Interstitial H paired with Ir substituting for Cu in cubic Cu in Fm-3m (108-site supercell, pair separation 1.69 Å, 3 common host neighbors, H coordinated by 3 Cu) was studied in RPBE on rescaled r2SCAN geometries (remark: not checked against measurements), where its binding energy Eb (positive values indicate an attractive interaction) equals 0.005 eV.
The B_i-O_i defect pair in hexagonal Ru in P6_3/mmc (supercell of 96 sites, d(B–O) = 4.85 Å, no host neighbors in common, CN(B–Ru) = 6, CN(O–Ru) = 4) was studied in RPBE on rescaled r2SCAN geometries (remark: not checked against measurements; may not be converged with the cell's size), where its binding energy Eb (positive values indicate an attractive interaction) equals 0.045 eV.